Computed values

r2SCAN molecular dynamics predicts that the recoil ejection of TiO from the surface of initially bare TiN(100), then modified (N replaced by 2 O: 2.8 per nm²) (kick along the outward normal to the group TiO as a whole, which has 3 Ti-N and 2 Ti-O bonds to the surface and whose Ti lies 1.64 Å below the highest atom, 0.71 nm² cell at 0 K, one trajectory after a recoil of 6.981 eV) has a maximum magnitude of the restoring force acting on the outgoing TiO of 3.58 eV/Å, a height gain of the TiO at peak restoring force of 0.930 Å, an ejection angle from the surface normal as the TiO clears the surface of 0 °, a lateral KE of the ejected TiO as it comes clear of 0.00 eV, an E_kin (rot. + vib.) of the outgoing TiO as it escapes the surface of 0.00 eV and a lattice kinetic energy as the departing TiO clears the slab of 0.29 eV.